Calculated properties

initially bare amorphous HfO2, then modified (added HCl: 5.0 per nm²), recoil ejection of HfCl3 from the surface, kick along the outward normal to the group HfCl3 as a whole with ligands that it shared with its neighbours, which has 3 Hf-O and 2 Cl-Hf bonds to the surface and whose Hf lies 2.27 Å below the highest atom, 1.19 nm² cell at 0 K by r2SCAN molecular dynamics (remark: not checked against measurements; may be off, as the trajectory didn't conserve energy well; a weaker kick sends it skimming sideways, and might free it in the end; a learned potential made the glass; the threshold for a recoil of one of its atoms alone could be quite different) → threshold recoil energy (at which the Hf leaves as HfCl3(OH)) 11.5 eV